DFT results

Compound; System; Method; Remark; Result
gaseous YCl(OtBu); name: (tert-butoxo)chloroyttrium; ωB97M-V//ωB97X-D3(BJ); not checked against measurements; IP_ad 5.82 eV
amorphous Ga-Zn mixed oxide with a molar Ga-to-Zn ratio of 5:1; Ga atom (bonded to 5 O at 1.89 to 2.00 Å), defect-free, quenched sample 6; HSE06 on r²SCAN geometries; "such values missed their lab check; a learned potential made the glass"; ⁷¹Ga quadrupole coupling C_Q (eQV_zz/h) 12.6 MHz
gas-phase reaction HfCl4 + SiH3OH → Hf(OSiH3)Cl3 + HCl; "second reactant: a molecular model of a lone silanol, in its smallest model; surface modeled: silica"; ωB97M-V//ωB97X-D3(BJ); not checked against measurements; "Gibbs free energy change for the reaction at 100 °C and 1 bar -14.4 kJ/mol; Gibbs free energy change for the reaction at 200 °C and 1 bar -13.1 kJ/mol; Gibbs free energy change for the reaction at 300 °C and 1 bar -11.8 kJ/mol; Gibbs free energy change for the reaction at 400 °C and 1 bar -10.5 kJ/mol"
In-Ga-Zn oxide (amorphous, 5:1:3 metal atomic ratio); "Zn atom (neighbours O at 1.87, 1.94, 2.05 and 2.14 Å; nearest metal Zn at 2.78 Å; 2.74 Å from the defect) at an O vacancy (charge +2; the missing O was bonded to 2 In and 2 Zn; nearest metals In at 2.3 Å, In at 2.5 Å, Zn at 2.5 Å, Zn at 2.7 Å and Zn at 2.8 Å)"; r2SCAN meta-GGA; "such values missed their lab check; a learned potential made the glass; includes a lasting rearrangement of the glass; the sign means little, as η is near 1"; "C_Q(⁶⁷Zn) -31.6 MHz; EFG asymmetry parameter η 0.92"